Simulation summary

| crystal | space group | case | method | calculated E$_{gap}$ [eV] |
|---|---|---|---|---|
| Ta4Mo3 | P6/mmm | on the lattice of Ta4Cr3 | HSE06 | 0.0 |
| RbNaO | R$\bar{3}$m, No. 166 | - | r2SCAN | 1.2 |